Fe4NiGa2 in R-3m, +1.5% biaxial strain in the (0001) plane, other dimensions held by PBEsol (remark: doubtful) => strain energy per atom 7.571 meV atom⁻¹
SrIr<sub>3</sub>Ga<sub>2</sub> in P6/mmm, no. 191, +3.38% shear strain between [1-100] and [11-20] by PET-OMAD-S (machine-learned potential) => strain energy per atom 4.733 meV atom⁻¹, shear stress τ 2.596 GPa
Zn<sub>4</sub>Hg<sub>3</sub>Se<sub>3</sub>Te<sub>4</sub> in R3m, no. 160, +1% biaxial strain in the (0001) plane by PBEsol => strain energy per atom 1.317 meV atom⁻¹, avg. in-plane stress (+ = tension) 0.801 GPa
hexagonal Mg2Ni in P6222, +2.25% shear strain between [11-20] and [1-100] by MACE-MPA-0 (machine-learned potential) => strain energy per atom 0.856 meV atom⁻¹, shear stress τ 0.704 GPa
VCu<sub>2</sub>Ge in I4/mmm, no. 139, -2% uniaxial strain along [110] by SevenNet-0 (machine-learned potential) => strain energy per atom 3.866 meV atom⁻¹, axial stress under uniaxial loading (tensile positive) -5.111 GPa
FeRu<sub>3</sub>Al<sub>12</sub> in Amm2, no. 38, -0.75% biaxial strain in the (001) plane by SG4 => strain energy per atom 1.421 meV atom⁻¹, avg. in-plane stress (+ = tension) -1.789 GPa
NiAgCu<sub>5</sub> in R3m, no. 160, +2% biaxial strain in the (0001) plane, other dimensions held by EAM (force field) => strain energy per atom 7.431 meV atom⁻¹, avg. in-plane stress (+ = tension) 4.436 GPa
BaCuSO in Pmmm, -0.75% uniaxial strain along [001] by MACE-MPA-0 (machine-learned potential) => strain energy per atom 0.213 meV atom⁻¹, axial stress under uniaxial loading (tensile positive) -0.440 GPa